DFT results

[r²SCAN ΔSCF] amorphous InGaZnO4 cooled from the melt at 270 K/ps, O atom (of a hydroxyl; neighbours Ga at 2.05 Å (which has 5 O), Ga at 2.10 Å (5 O), Zn at 2.18 Å (4 O); H at 0.966 Å; 0.97 Å from the defect) at interstitial H (charge -1; as a hydroxyl; nearest metals Ga at 2.5 Å, Ga at 2.6 Å, Zn at 2.6 Å, Ga at 2.8 Å and Zn at 2.9 Å) (remark: a learned potential made the glass; it may ionize in a larger cell; metals trap two of the electrons, and in HSE06 such forms are almost never as stable as charge +1; without the cell's charged background, about 0.2 eV higher per unit of positive charge): core-electron binding energy shift ΔCEBE of O 1s from the O mean in the defect-free film = 1.86 eV